Calculated properties

Co4Pd3Pt2 (#12) by PBEsol -> calculated band gap 0.00 eV
ordered W0.5Mo0.5O2 (#38) by DD-RSH-CAM -> calculated band gap 1.50 eV
ordered In0.4Ga0.6P0.8As0.2 (#8), at 4 GPa by HSE06 (remark: doubtful: the k-points may have missed a band edge, or a crossing of bands) -> calculated band gap 2.03 eV
ScAgZn6 (#38) by SG4 -> calculated band gap 0.00 eV
TaSi3C4 (#38) by PBEsol -> calculated band gap 0.00 eV
WGeO4 (#52), -1% biaxial strain in the (001) plane by sX-LDA -> calculated band gap 1.44 eV
ordered InSbSe1.5Te1.5 (#10) by HSE06+D3(BJ) -> calculated band gap 0.00 eV
SrZrSb (#139), +3.6% biaxial strain in the (001) plane by LDA (VWN) -> calculated band gap 0.00 eV